First-principles data

Q: What does HSE06 hybrid DFT give for cubic CuLiTe (space group F-43m)?
A: The volume is 20.4 Å³ per atom.

Task: estimate the r2SCAN meta-GGA result for orthorhombic Si4TaTiW2 (space group Pmm2).
Answer: volume 15.1 Å³ per atom

Task: estimate the OFR2 result for tetragonal Au3Bi2In (space group I4/mmm).
Answer: volume 24.1 Å³ per atom

Q: What does PET-OMat-S (machine-learned potential) give for monoclinic P4V (space group C2/m)?
A: The volume is 15.8 Å³ per atom.